First-principles data

r2SCAN+rVV10 predicts that RbBrCl2 (Pnma) has a theoretical density of 3.26 g cm⁻³, a formation energy with respect to competing phases of -69 meV per atom and a crystal binding energy relative to isolated atoms of 2.53 eV per atom.